RuHF4(ads) on RuAl(100) with Al termination; r2SCAN+rVV10//rev-vdW-DF2 (remark: the same calculation in rev-vdW-DF2 missed its lab check); formation energy (against Ru(s), HF(g) and H2(g)): -4.87 eV
Ti(CH2)(CH3) adsorbed on the silicon-terminated (021) face of the C49 polymorph of TiSi2 (a axis shortest, b axis longest); rev-vdW-DF2 (remark: this method missed its lab check); formation energy (against Ti(s), CH4(g) and H2(g)): 0.19 eV
cyclo[CCH(O)CHCHCHCH2] adsorbed on Rh(211); r2SCAN+rVV10//rev-vdW-DF2 (remark: the same calculation in rev-vdW-DF2 missed its lab check; the slab's lower magnetic state isn't used); formation energy (against H2O(g), CH4(g) and H2(g)): 5.79 eV
AlH2Cp adsorbed on Al-terminated Al3Ti(110); RPBE//rev-vdW-DF2 (remark: the same calculation in rev-vdW-DF2 missed its lab check); formation energy (against AlH2Cp(g)): -1.33 eV; formation energy (against Al(s), CH4(g) and H2(g)): 5.83 eV
atomic H adsorbed on Mo(110) precovered with 24.0 B per nm², 1.75 nm² cell; RPBE//rev-vdW-DF2 (remark: the same calculation in rev-vdW-DF2 missed its lab check on clean surfaces; the search may have missed a lower arrangement of the layer); formation energy (against H2(g)): -0.75 eV
BN adsorbed on the Ru (10-15) facet; optB88-vdW//rev-vdW-DF2 (remark: the same calculation in rev-vdW-DF2 missed its lab check); formation energy (against BH3(g), NH3(g) and H2(g)): -2.19 eV
F_O defect in a-In-Ga-Zn-O with a cation ratio of In:Ga:Zn = 3:1:1, averaged over sites, Fermi level at E_C, chemical potentials from ½F2 and ½O2; HSE (remark: a learned potential made the glass; not checked against measurements; the sites that gave a value needn't be typical; some sites trap no further electrons; some of its traps are shallow in r2SCAN, and may ionise in a larger cell); formation energy (charge -1): 0.65 eV
an interstitial N2 molecule in amorphous In-Ga oxide (In:Ga = 2:1), at a site beside a void where it rests at charge 0 as an N2 molecule, with N bonded to no metal, and N bonded to no metal, Fermi level at the conduction band minimum, against N2 gas; r²SCAN (remark: a learned potential made the glass; not checked against measurements; without dispersion; one site in one model); formation energy (charge 0): 1.05 eV